Crystal, Symmetry, System, Theory, Remark, Total magnetic moment per atom [μ_B/atom]
Co₂AgCu, I4̄m2, -, DFT (PBEsol), -, 0.77
AgCrTe2, Cm, -, rMGGAC, not the ground state, 0.00
MnCoFe2, P4/mmm, -, MS0, -, 1.83
Cd4MnPd5, P4/mmm, spins alternating (100) planes, HSE06 hybrid DFT, -, 0.00